Calculated properties

Cs2NaVCl6 (Fm-3m) was studied in r2SCAN+U+rVV10, where its width of the fully spin-polarized energy window below the VBM equals 0.79 eV and its onset of opposite-spin states above the bottom of the conduction band equals 1.18 eV.

C<sub>3</sub>Eu<sub>4</sub>I<sub>3</sub>LiN<sub>6</sub> (P6<sub>3</sub>/mmc, hexagonal) was studied in r2SCAN, where its width of the fully spin-polarized energy window below the VBM equals 2.91 eV and its onset of opposite-spin states above the bottom of the conduction band equals 0.61 eV.

C12H22Co5O14 (P-1) was studied in r2SCAN+rVV10, where its width of the fully spin-polarized energy window below the VBM equals 0.09 eV and its onset of opposite-spin states above the bottom of the conduction band equals 0.01 eV.

Within r2SCAN+U+rVV10, CrF<sub>6</sub>InSb (P1, triclinic) is found to have a width of the fully spin-polarized energy window below the VBM of 0.72 eV and an onset of opposite-spin states above the bottom of the conduction band of 0.06 eV.

Within r2SCAN+U, CrO<sub>24</sub>P<sub>6</sub>Sn<sub>2</sub>V<sub>3</sub> (P1, triclinic) is found to have a width of the fully spin-polarized energy window below the VBM of 1.39 eV and an onset of opposite-spin states above the bottom of the conduction band of 0.98 eV.

Within r2SCAN, CuO<sub>24</sub>P<sub>6</sub>Sb<sub>3</sub> (R3, rhombohedral) is found to have a width of the fully spin-polarized energy window below the VBM of 0.09 eV and an onset of opposite-spin states above the bottom of the conduction band of 2.08 eV.

Li3CuF6 (Pna21) was studied in r2SCAN, where its width of the fully spin-polarized energy window below the VBM equals 0.33 eV and its onset of opposite-spin states above the bottom of the conduction band equals 6.28 eV.

IrK<sub>4</sub>O<sub>6</sub> (R-3c, rhombohedral) was studied in r2SCAN, where its width of the fully spin-polarized energy window below the VBM equals 0.51 eV and its onset of opposite-spin states above the bottom of the conduction band equals 0.11 eV.

Br<sub>6</sub>K<sub>2</sub>LiTi (P2<sub>1</sub>/c, monoclinic) was studied in r2SCAN+U+rVV10, where its width of the fully spin-polarized energy window below the VBM equals 1.03 eV and its onset of opposite-spin states above the bottom of the conduction band equals 0.69 eV.

TlGaUCl6 (P-31c) was studied in r2SCAN+U, where its width of the fully spin-polarized energy window below the VBM equals 0.59 eV and its onset of opposite-spin states above the bottom of the conduction band equals 0.91 eV.

haydeeite (Cl<sub>2</sub>Cu<sub>3</sub>H<sub>6</sub>MgO<sub>6</sub>) was studied in r2SCAN+U+rVV10, where its width of the fully spin-polarized energy window below the VBM equals 0.34 eV and its onset of opposite-spin states above the bottom of the conduction band equals 2.03 eV.

Ce<sub>2</sub>MnRaS<sub>5</sub> (I4/mcm, tetragonal) was studied in r2SCAN, where its width of the fully spin-polarized energy window below the VBM equals 0.85 eV and its onset of opposite-spin states above the bottom of the conduction band equals 0.32 eV.

SrYb2O4 (Pnma) was studied in r2SCAN, where its width of the fully spin-polarized energy window below the VBM equals 0.51 eV and its onset of opposite-spin states above the bottom of the conduction band equals 3.04 eV.

Within r2SCAN+U, Rb2BaPu3O12 (P-1) is found to have a width of the fully spin-polarized energy window below the VBM of 0.26 eV and an onset of opposite-spin states above the bottom of the conduction band of 0.04 eV.

EuO<sub>16</sub>V<sub>4</sub>Y<sub>3</sub> (C222, orthorhombic) was studied in r2SCAN, where its width of the fully spin-polarized energy window below the VBM equals 0.18 eV and its onset of opposite-spin states above the bottom of the conduction band equals 2.46 eV.

Rb3Ce3ZrSe8 (R-3m) was studied in r2SCAN+rVV10, where its width of the fully spin-polarized energy window below the VBM equals 1.46 eV and its onset of opposite-spin states above the bottom of the conduction band equals 0.08 eV.